CaCl₂ in Fm3̄m, (110) face, 4.7 Å film / HSEsol / electron affinity: 1.60 eV
YCl₃ in C2/m, 2D sheet, 2 layers / vdW-DF-cx / electron affinity: 3.51 eV
InGa₂As₃ in Imm2, (100) face, 6.1 Å film / revPBE+D3(BJ) / electron affinity: 4.53 eV
CaHfO2F2 in R3m, (11-20) surface, 5.5 Å film / PBE / electron affinity: 2.55 eV
Ba2LaNbO6 in C2/m, (010) surface, 6.1 Å film / PBEsol / electron affinity: 2.28 eV
WSSe in Imm2, 2D sheet, 1 layer / revTPSS / electron affinity: 3.70 eV
Hg₂SSe in P3m1, (112̄0) face, 4.3 Å film / LDA / electron affinity: 4.36 eV
Sc₂TiSiO₇ in Cm, (010) face, 8.7 Å film / PBEsol / electron affinity: 2.54 eV